DFT results

At the DFT (PBEsol) level, NiFe4 (Fmmm) (-2% biaxial strain in the (001) plane) shows a DOS within ~0.2 eV of E_F of 1.050 states/eV per atom, a spin polarisation of the electronic states near the Fermi level of 7.41 %, a largest atomic spin magnetic moment of 2.251 μ_B, an elastic strain energy of 11.45 meV per atom and a ⟨σ_∥⟩ (tension positive) of -8.607 GPa.

At the rSCAN level, AlCNi3 (Pm-3m) (-2.25% biaxial strain in the (001) plane) shows a DOS within ~0.2 eV of E_F of 0.383 states/eV per atom.

According to WC, CoFe (P-6m2) (-1.5% biaxial strain in the (0001) plane) has a DOS within ~0.2 eV of E_F of 1.593 states/eV per atom, an avg. Fermi velocity v_F of 2.321 10⁵ m/s, a spin polarisation of the electronic states near the Fermi level of -37.77 % and a largest atomic spin magnetic moment of 2.147 μ_B. Experimentally, unstrained Fe0.5Co0.5 (alloy) has an ordered moment of 2.9 μB (for Fe, neutron diffraction).

According to DFT (r2SCAN), NbTiN2 (P-6m2) has a DOS within ~0.2 eV of E_F of 0.589 states/eV per atom and an avg. Fermi velocity v_F of 2.432 10⁵ m/s.

At the DFT (PBE) level, Sn2Zn2Au (Ccc2) shows a DOS within ~0.2 eV of E_F of 0.399 states/eV per atom.

At the DFT (PBE) level, InBiO2Se (P2/m) (at 10 GPa) shows a DOS within ~0.2 eV of E_F of 0.272 states/eV per atom.

According to DFT (r2SCAN), PtTiZr2Si4 (Pm) has a DOS within ~0.2 eV of E_F of 0.441 states/eV per atom.

At the WC level, SnCu2Co (P4mm) shows a DOS within ~0.2 eV of E_F of 0.598 states/eV per atom, an avg. Fermi velocity v_F of 3.992 10⁵ m/s, a spin polarisation of the electronic states near the Fermi level of -13.11 % and a largest atomic spin magnetic moment of 0.759 μ_B.

At the r2SCAN+D3(BJ)-ATM level, CuGaO2 (I4mm) (at 8 GPa) (remark: doubtful: the average over energy may be far from the value at the Fermi level itself, and can even change the other way) shows a DOS within ~0.2 eV of E_F of 0.318 states/eV per atom.

At the r2SCAN+rVV10 level, MoTiS4 (P-6m2) (-3% biaxial strain in the (0001) plane) (remark: doubtful) shows a DOS within ~0.2 eV of E_F of 0.111 states/eV per atom.

At the rev-vdW-DF2 level, Sn3CuO4 (P4mm) (at 6 GPa) shows a DOS within ~0.2 eV of E_F of 0.215 states/eV per atom.

At the DFT (PBEsol) level, FeS (P63/mmc) shows a DOS within ~0.2 eV of E_F of 1.024 states/eV per atom and an avg. Fermi velocity v_F of 2.622 10⁵ m/s.

At the DFT (PBEsol) level, AlIrCo2 (C2/m) (on the lattice of Co2NiAl) shows a DOS within ~0.2 eV of E_F of 0.941 states/eV per atom, an avg. Fermi velocity v_F of 2.781 10⁵ m/s, a direction-averaged Drude plasma frequency of 4.641 eV and a direction-averaged resistivity scaling figure of merit (ρ_0λ) of 7.820 10⁻¹⁶ Ω m².

At the DFT-LDA level, FeNbSe4 (P-6m2) (-1.2% biaxial strain in the (0001) plane) shows a DOS within ~0.2 eV of E_F of 0.714 states/eV per atom, a spin polarisation of the electronic states near the Fermi level of -12.23 % and a largest atomic spin magnetic moment of 1.503 μ_B.

At the rSCAN level, MoVN2 (P-6m2) shows a DOS within ~0.2 eV of E_F of 0.393 states/eV per atom and an avg. Fermi velocity v_F of 3.802 10⁵ m/s.

At the PW91 level, ZrTa2VN4 (Cmmm) (at 3 GPa) shows a DOS within ~0.2 eV of E_F of 0.458 states/eV per atom, a spin polarisation of the electronic states near the Fermi level of 16.70 % and a largest atomic spin magnetic moment of 1.325 μ_B.

At the r2SCAN+rVV10 level, NbMoS3Se (P3m1) shows a DOS within ~0.2 eV of E_F of 0.439 states/eV per atom.

At the DFT (r2SCAN) level, K2RuMoO6 (P4/mmm) shows a DOS within ~0.2 eV of E_F of 0.317 states/eV per atom.

At the RPBE level, Sn2Cu3Ni3 (Pmm2) (+3.6% uniaxial strain along [001], other dimensions held) shows a DOS within ~0.2 eV of E_F of 0.605 states/eV per atom.

At the WC level, Ga2InNAs2 (P3m1) shows a DOS within ~0.2 eV of E_F of 0.139 states/eV per atom.

At the DFT (r2SCAN) level, ordered Ta0.75Nb0.25C (Cmmm) shows a DOS within ~0.2 eV of E_F of 0.316 states/eV per atom.

According to PBE+D3(BJ), In2SbAs (P4mm) (remark: doubtful) has a DOS within ~0.2 eV of E_F of 0.211 states/eV per atom.

At the DFT (PBEsol) level, Pb3SiGe4 (P3m1) shows a DOS within ~0.2 eV of E_F of 0.158 states/eV per atom.

At the rev-vdW-DF2 level, Co2OSeI2 (Pmm2) shows a DOS within ~0.2 eV of E_F of 1.019 states/eV per atom, a spin polarisation of the electronic states near the Fermi level of -55.49 % and a largest atomic spin magnetic moment of 0.854 μ_B.

According to TPSS, Ti4WC2N3 (R3m) has a DOS within ~0.2 eV of E_F of 0.413 states/eV per atom.

According to AM05, NbCuAg2O4 (P-6m2) (on the lattice of Na2CuNbO4) (remark: doubtful) has a DOS within ~0.2 eV of E_F of 0.315 states/eV per atom.

According to DFT (PBE), LaPtNiSi2 (I4mm) has a DOS within ~0.2 eV of E_F of 0.437 states/eV per atom.

At the PBE+D3(BJ) level, TaTiS4 (P-6m2) shows a DOS within ~0.2 eV of E_F of 0.504 states/eV per atom.

At the DFT (PBE) level, MnVC (I-4m2) shows a DOS within ~0.2 eV of E_F of 0.831 states/eV per atom.

At the DFT (PBEsol) level, NiCoTiSi6 (P3m1) shows a DOS within ~0.2 eV of E_F of 0.253 states/eV per atom.

At the LAK level, NiAs-type nickel(II) telluride (P6_3/mmc) shows a DOS within ~0.2 eV of E_F of 0.645 states/eV per atom and an avg. Fermi velocity v_F of 4.667 10⁵ m/s.

At the LDA (VWN) level, ordered PdGe0.5Si0.5 (P4/mmm) (at 8 GPa) shows a DOS within ~0.2 eV of E_F of 0.463 states/eV per atom and an avg. Fermi velocity v_F of 7.014 10⁵ m/s.